{"compound": "CH3CHO adsorbed on Al/Co-terminated CoAl(110)", "method": "rev-vdW-DF2", "C–O bond length in the adsorbate [Å]": 1.38}
{"compound": "Al(CH3CH(CH3)O)(N(CH3)2)2 adsorbed on Al-terminated Al3Ti(110)", "method": "rev-vdW-DF2", "C–O bond length in the adsorbate [Å]": 1.46, "Al–N bond length in the adsorbate [Å]": 1.99, "maximum C-N bond length within the adsorbate [Å]": 1.48}